{"compound": "cubic Mg23Y6Te", "space_group": "Fm-3m, no. 225", "method": "r2SCAN", "interband ε_2 at 0.5 eV": 76, "interband ε_2 at 0.75 eV": 72, "interband ε_2 at 1 eV": 51, "interband ε_2 at 1.25 eV": 41, "interband ε_2 at 1.5 eV": 24, "interband ε_2 at 2 eV": 21}
{"compound": "orthorhombic Y2LaSe3", "space_group": "Immm, no. 71", "method": "r2SCAN+rVV10", "interband ε_2 at 0.5 eV": 24, "interband ε_2 at 0.75 eV": 7.3, "interband ε_2 at 1 eV": 3.9, "interband ε_2 at 1.25 eV": 2.9, "interband ε_2 at 1.5 eV": 2.3, "interband ε_2 at 2 eV": 2.9}
{"compound": "hexagonal Pd2La2SbAs", "space_group": "P-6m2, no. 187", "method": "r2SCAN", "interband ε_2 at 0.5 eV": 1.6, "interband ε_2 at 0.75 eV": 1.9, "interband ε_2 at 1 eV": 2.6, "interband ε_2 at 1.25 eV": 12, "interband ε_2 at 1.5 eV": 29, "interband ε_2 at 2 eV": 18}
{"compound": "cubic TlPt4Ca", "space_group": "F-43m, no. 216", "method": "r2SCAN", "interband ε_2 at 3 eV": 20, "interband ε_2 at 5 eV": 7.1}
{"compound": "ScSi3", "space_group": "Cmcm", "method": "r2SCAN", "interband ε_2 at 0.5 eV": 54, "interband ε_2 at 0.75 eV": 34, "interband ε_2 at 1 eV": 28, "interband ε_2 at 1.25 eV": 26, "interband ε_2 at 1.5 eV": 24, "interband ε_2 at 2 eV": 25}
{"compound": "cubic Cu23Lu6", "space_group": "Fm-3m, no. 225", "method": "r2SCAN", "interband ε_2 at 3 eV": 8.3, "interband ε_2 at 5 eV": 4.9}
{"compound": "cubic NiAsP", "space_group": "P213, no. 198", "method": "r2SCAN", "interband ε_2 at 0.5 eV": 7.2, "interband ε_2 at 0.75 eV": 12, "interband ε_2 at 1 eV": 20, "interband ε_2 at 1.25 eV": 22, "interband ε_2 at 1.5 eV": 32, "interband ε_2 at 2 eV": 34}
{"compound": "cubic AlGaPt", "space_group": "F-43m, no. 216", "method": "r2SCAN", "interband ε_2 at 3 eV": 3.1, "interband ε_2 at 5 eV": 5.2}
{"compound": "tetragonal Tl3TcSc4", "space_group": "P4/mmm, no. 123", "method": "r2SCAN", "interband ε_2 at 0.5 eV": 40, "interband ε_2 at 0.75 eV": 25, "interband ε_2 at 1 eV": 23, "interband ε_2 at 1.25 eV": 25, "interband ε_2 at 1.5 eV": 23, "interband ε_2 at 2 eV": 22}
{"compound": "MgCu5Ga2", "space_group": "P4/mmm", "method": "r2SCAN", "interband ε_2 at 3 eV": 16, "interband ε_2 at 5 eV": 6.3}
{"compound": "π-Al9FeMg3Si5", "method": "r2SCAN", "interband ε_2 at 3 eV": 38, "interband ε_2 at 5 eV": 6.5}
{"compound": "orthorhombic GaY3", "space_group": "Immm, no. 71", "method": "r2SCAN", "interband ε_2 at 3 eV": 13, "interband ε_2 at 5 eV": 6.6}
{"compound": "rhombohedral OsTh2I2", "space_group": "R-3m, no. 166", "method": "r2SCAN+rVV10", "interband ε_2 at 3 eV": 12, "interband ε_2 at 5 eV": 11}
{"compound": "NiAs-type iron mononitride", "space_group": "P63/mmc, no. 194", "method": "r2SCAN", "interband ε_2 at 0.5 eV": 80, "interband ε_2 at 0.75 eV": 59, "interband ε_2 at 1 eV": 43, "interband ε_2 at 1.25 eV": 33, "interband ε_2 at 1.5 eV": 31, "interband ε_2 at 2 eV": 21}
{"compound": "Ba3Pt2Zn3", "space_group": "Cmcm", "method": "r2SCAN", "interband ε_2 at 0.5 eV": 56, "interband ε_2 at 0.75 eV": 41, "interband ε_2 at 1 eV": 32, "interband ε_2 at 1.25 eV": 23, "interband ε_2 at 1.5 eV": 19, "interband ε_2 at 2 eV": 12}
{"compound": "Ni4Ag2Si7", "space_group": "C2/m", "method": "r2SCAN", "interband ε_2 at 3 eV": 16, "interband ε_2 at 5 eV": 9.2}
{"compound": "Zr5Ti", "space_group": "Amm2", "method": "r2SCAN", "interband ε_2 at 0.5 eV": 48, "interband ε_2 at 0.75 eV": 61, "interband ε_2 at 1 eV": 48, "interband ε_2 at 1.25 eV": 42, "interband ε_2 at 1.5 eV": 37, "interband ε_2 at 2 eV": 29}
{"compound": "Ag4ZnGa5", "space_group": "C2/m", "method": "r2SCAN", "interband ε_2 at 3 eV": 8.8, "interband ε_2 at 5 eV": 3.3}
{"compound": "EuCo2P2", "space_group": "I4/mmm", "method": "r2SCAN", "interband ε_2 at 3 eV": 6.6, "interband ε_2 at 5 eV": 9.0}
{"compound": "orthorhombic Zn10YSr", "space_group": "Pmmm, no. 47", "method": "r2SCAN", "interband ε_2 at 0.5 eV": 71, "interband ε_2 at 0.75 eV": 29, "interband ε_2 at 1 eV": 18, "interband ε_2 at 1.25 eV": 16, "interband ε_2 at 1.5 eV": 21, "interband ε_2 at 2 eV": 25}
{"compound": "orthorhombic AlRu3Ge2", "space_group": "Cmmm, no. 65", "method": "r2SCAN", "interband ε_2 at 0.5 eV": 45, "interband ε_2 at 0.75 eV": 11, "interband ε_2 at 1 eV": 4.7, "interband ε_2 at 1.25 eV": 3.2, "interband ε_2 at 1.5 eV": 4.2, "interband ε_2 at 2 eV": 10}
{"compound": "TiNiPdZn", "space_group": "I-4m2", "method": "r2SCAN", "interband ε_2 at 3 eV": 18, "interband ε_2 at 5 eV": 7.8}
{"compound": "tetragonal ZnPt9Ti2", "space_group": "P4/mmm, no. 123", "method": "r2SCAN", "interband ε_2 at 3 eV": 29, "interband ε_2 at 5 eV": 6.1}
{"compound": "MnNi9Si2", "space_group": "P4/mmm", "method": "r2SCAN", "interband ε_2 at 3 eV": 12, "interband ε_2 at 5 eV": 7.4}
{"compound": "rhombohedral Al6Ga12In", "space_group": "R-3m, no. 166", "method": "r2SCAN", "interband ε_2 at 3 eV": 9.5, "interband ε_2 at 5 eV": 2.3}
{"compound": "trigonal Rh2MgLaSi2", "space_group": "P-3m1, no. 164", "method": "r2SCAN", "interband ε_2 at 0.5 eV": 24, "interband ε_2 at 0.75 eV": 31, "interband ε_2 at 1 eV": 19, "interband ε_2 at 1.25 eV": 9.6, "interband ε_2 at 1.5 eV": 11, "interband ε_2 at 2 eV": 15}
{"compound": "tetragonal Ir3Mo2Mg", "space_group": "P4/mmm, no. 123", "method": "r2SCAN", "interband ε_2 at 3 eV": 24, "interband ε_2 at 5 eV": 12}
{"compound": "tetragonal Sn2ZnAgBa", "space_group": "I-4m2, no. 119", "method": "r2SCAN", "interband ε_2 at 3 eV": 14, "interband ε_2 at 5 eV": 5.9}
{"compound": "tetragonal Sn3InRh4Ca2", "space_group": "P-4m2, no. 115", "method": "r2SCAN", "interband ε_2 at 3 eV": 7.6, "interband ε_2 at 5 eV": 5.1}
{"compound": "orthorhombic AuAgCa2", "space_group": "Amm2, no. 38", "method": "r2SCAN", "interband ε_2 at 3 eV": 4.3, "interband ε_2 at 5 eV": 4.1}
{"compound": "Sr2CaLaSe4", "space_group": "P2/m", "method": "r2SCAN+rVV10", "interband ε_2 at 0.5 eV": 0.10, "interband ε_2 at 0.75 eV": 0.54, "interband ε_2 at 1 eV": 1.1, "interband ε_2 at 1.25 eV": 0.53, "interband ε_2 at 1.5 eV": 0.92, "interband ε_2 at 2 eV": 0.48}
{"compound": "orthorhombic RuNi5V2", "space_group": "Pbam, no. 55", "method": "r2SCAN", "interband ε_2 at 0.5 eV": 75, "interband ε_2 at 0.75 eV": 65, "interband ε_2 at 1 eV": 63, "interband ε_2 at 1.25 eV": 61, "interband ε_2 at 1.5 eV": 63, "interband ε_2 at 2 eV": 47}